Calculated properties

Q: What does transition-state theory on HSE06-D3(BJ)//r2SCAN+rVV10 give for the reaction MoOCl4 → MoOCl4* (with its Mo=O added across a bond of the surface's Si, which opens) on low-cristobalite SiO₂(101) carrying 4.9 surface-bound Cl per nm² (1.63 nm² slab cell, gas phase at 10 Pa) (remark: r2SCAN+rVV10 missed its lab check on sticking probabilities; the product can fall back, so it assumes a further step that takes 1 s; with estimated vibrations)?
A: The log10 of the site-normalised net rate (s⁻¹) at 150 °C, parallel reactions not considered is -33.2, the log10 of the site-normalised net rate (s⁻¹) at 250 °C, parallel reactions not considered is -29.5, the log10 of the site-normalised net rate (s⁻¹) at 350 °C, parallel reactions not considered is -27.0 and the log10 of the site-normalised net rate (s⁻¹) at 450 °C, parallel reactions not considered is -25.1.

Task: estimate the transition-state theory on rev-vdW-DF2//r2SCAN+rVV10 result for the reaction O-H* + MoO2Cl2 → O-MoO2Cl* + HCl at a full inhibitor layer of butanethiol (bound by BuSH + OH* → C4H9S* + H2O; 3.8 per nm²), less one molecule per cell, on hydroxylated monoclinic HfO2(-111), with 2.3 terminal OH and 2.3 bridging OH per nm² (1.31 nm² cell, gas at 10 Pa) (remark: not checked against measurements; from a constrained structure, not a true saddle; with estimated vibrations).
Answer: log10 of the site-normalised net rate (s⁻¹) at 250 °C, parallel reactions not considered 0.0, log10 of the site-normalised net rate (s⁻¹) at 400 °C, parallel reactions not considered 1.6 and log10 of the site-normalised net rate (s⁻¹) at 550 °C, parallel reactions not considered 1.6

Q: What does transition-state theory on rev-vdW-DF2//r2SCAN+rVV10 give for the reaction [C6H5S]* + HfCl4 → Cl* + [C6H5S]HfCl3* at a full inhibitor layer of benzenethiol (bound by PhSH → C6H5S* + ½ H2; 2.0 per nm²), less one molecule per cell, on bare (110) face of tungsten (1.48 nm² slab cell, gas phase at 10 Pa) (remark: not checked against measurements; a higher saddle may lie on the way; the product can fall back, so it assumes a further step that takes 1 s; with estimated vibrations)?
A: The log10 of the site-normalised net rate (s⁻¹) at 150 °C, parallel reactions not considered is -8.8, the log10 of the site-normalised net rate (s⁻¹) at 250 °C, parallel reactions not considered is -7.1 and the log10 of the site-normalised net rate (s⁻¹) at 350 °C, parallel reactions not considered is -6.0.

Task: estimate the transition-state theory on rev-vdW-DF2//r2SCAN+rVV10 result for the reaction [C4H9Si]H* + Ru(EtCp)2 → [C4H9Si]Ru(EtCp)* + EtCpH (Ru(EtCp)2 = bis(ethylcyclopentadienyl)ruthenium) at a full inhibitor layer of butylsilane (bound by SiH3(nBu) → SiC4H10* + H2; 6.3 per nm²), less one molecule per cell, on bare Ru(0001) (1.57 nm² cell, gas at 10 Pa) (remark: not checked against measurements; from a constrained structure, not a true saddle; the final products' energy is unknown; the reference layer relaxed to a lower form; with estimated vibrations).
Answer: log10 of the site-normalised net rate (s⁻¹) at 150 °C, parallel reactions not considered -98.0, log10 of the site-normalised net rate (s⁻¹) at 250 °C, parallel reactions not considered -79.6 and log10 of the site-normalised net rate (s⁻¹) at 350 °C, parallel reactions not considered -67.0

Task: estimate the transition-state theory on rev-vdW-DF2//r2SCAN+rVV10 result for the reaction Ru(tmm)(CO)3 → C7H5O3Ru* + H* (by C-H scission; Ru(tmm)(CO)3 = tricarbonyl(trimethylenemethane)ruthenium) at a full inhibitor layer of 3-hexyne (bound by hexyne → C6H9* + ½ H2; 3.0 per nm²), less one molecule per cell, on bare (111) face of platinum (1.67 nm² slab cell, gas phase at 10 Pa) (remark: not checked against measurements; assumes that the H is carried off; with estimated vibrations).
Answer: log10 of the site-normalised net rate (s⁻¹) at 150 °C, parallel reactions not considered -5.7, log10 of the site-normalised net rate (s⁻¹) at 250 °C, parallel reactions not considered -5.0 and log10 of the site-normalised net rate (s⁻¹) at 350 °C, parallel reactions not considered -4.5

Q: What does transition-state theory on rev-vdW-DF2//r2SCAN+rVV10 give for the reaction [C6H5N]H* + AlCl3 → [C6H5N]AlCl2* + HCl at a full inhibitor layer of aniline (bound by aniline → C6H6N* + ½ H2; 2.6 per nm²) on bare (110) face of molybdenum (1.54 nm² slab cell, gas phase at 10 Pa) (remark: not checked against measurements; from a constrained structure, not a true saddle; the products lie above the transition state; with estimated vibrations)?
A: The log10 of the site-normalised net rate (s⁻¹) at 150 °C, parallel reactions not considered is -11.1, the log10 of the site-normalised net rate (s⁻¹) at 250 °C, parallel reactions not considered is -6.2 and the log10 of the site-normalised net rate (s⁻¹) at 350 °C, parallel reactions not considered is -3.4.

Task: estimate the transition-state theory on r2SCAN+rVV10 result for the reaction SiH3(NSi2H6) → SiH2(NSi2H6)* + H* at a full inhibitor layer of butanethiol (bound by BuSH → C4H9S* + ½ H2; 5.6 per nm²), less one molecule per cell, on bare TiN(100) surface (1.78 nm² slab cell, gas phase at 10 Pa) (remark: not checked against measurements; assumes that the H is carried off; its electronic state is in doubt; the reference layer relaxed to a lower form; with estimated vibrations).
Answer: log10 of the site-normalised net rate (s⁻¹) at 150 °C, parallel reactions not considered -16.8, log10 of the site-normalised net rate (s⁻¹) at 250 °C, parallel reactions not considered -14.3 and log10 of the site-normalised net rate (s⁻¹) at 350 °C, parallel reactions not considered -12.5

Q: What does transition-state theory on rev-vdW-DF2//r2SCAN+rVV10 give for the reaction Ru(EtCp)(NC4H4) → C11H12NRu* + H* (by C-H scission; Ru(EtCp)(NC4H4) = (ethylcyclopentadienyl)(pyrrolyl)ruthenium) at a full inhibitor layer of butanethiol (bound by BuSH → C4H9S* + ½ H2; 6.1 per nm²), less one molecule per cell, on bare Cu(111) (1.48 nm² cell, gas at 10 Pa) (remark: not checked against measurements; assumes that the H is carried off; with estimated vibrations)?
A: The log10 of the site-normalised net rate (s⁻¹) at 150 °C, parallel reactions not considered is -30.5, the log10 of the site-normalised net rate (s⁻¹) at 250 °C, parallel reactions not considered is -24.8 and the log10 of the site-normalised net rate (s⁻¹) at 350 °C, parallel reactions not considered is -20.8.

Task: estimate the transition-state theory on r2SCAN+rVV10 result for the reaction Hf(NEtMe)4 → Hf(NEtMe)3* + NEtMe* (with further changes of bonds; Hf(NEtMe)4 = tetrakis(ethylmethylamido)hafnium) on hydroxylated (0001) surface of wurtzite ZnO with 5.6 bridging OH groups per nm² (1.08 nm² slab cell, gas phase at 10 Pa) (remark: this method missed its lab check on sticking probabilities; crowded by its periodic images; includes a rearrangement of the surface; other bonds change too; the polar slab has an unscreened field).
Answer: log10 of the site-normalised net rate (s⁻¹) at 150 °C, parallel reactions not considered 4.1, log10 of the site-normalised net rate (s⁻¹) at 250 °C, parallel reactions not considered 4.0, log10 of the site-normalised net rate (s⁻¹) at 350 °C, parallel reactions not considered 3.9 and log10 of the site-normalised net rate (s⁻¹) at 450 °C, parallel reactions not considered 3.7

Q: What does transition-state theory on rev-vdW-DF2//r2SCAN+rVV10 give for the reaction Ru(tmm)(CO)3 → Ru(tmm)(CO)2* + CO (Ru(tmm)(CO)3 = tricarbonyl(trimethylenemethane)ruthenium) at a full inhibitor layer of (dimethylamino)trimethylsilane (bound by SiMe3(NMe2) + H* → SiC3H9* + C2H7N; 2.7 per nm²), less one molecule per cell, on amorphous MoO3 with 4.1 OH per nm² (a model of molybdenum's native oxide) (1.46 nm² cell, gas at 10 Pa) (remark: not checked against measurements; a structure isn't fully relaxed; from a constrained structure, not a true saddle; one patch of a glass that a learned potential made; with estimated vibrations)?
A: The log10 of the site-normalised net rate (s⁻¹) at 250 °C, parallel reactions not considered is -11.3 and the log10 of the site-normalised net rate (s⁻¹) at 350 °C, parallel reactions not considered is -9.4.

Q: What does transition-state theory on HSE06-D3(BJ)//r2SCAN+rVV10 give for the reaction O-H* + Ru(EtCp)2 → O-Ru(EtCp)* + EtCpH (Ru(EtCp)2 = bis(ethylcyclopentadienyl)ruthenium) at a full inhibitor layer of (dimethylamino)trimethylsilane (bound by SiMe3(NMe2) + H* → SiC3H9* + C2H7N; 2.8 per nm²), less one molecule per cell, on wurtzite CoO(0001) with 5.7 bridging OH per nm² (a model of cobalt's native oxide) (1.40 nm² cell, gas at 10 Pa) (remark: not checked against measurements; with estimated vibrations)?
A: The log10 of the site-normalised net rate (s⁻¹) at 150 °C, parallel reactions not considered is -24.1, the log10 of the site-normalised net rate (s⁻¹) at 250 °C, parallel reactions not considered is -19.7 and the log10 of the site-normalised net rate (s⁻¹) at 350 °C, parallel reactions not considered is -16.7.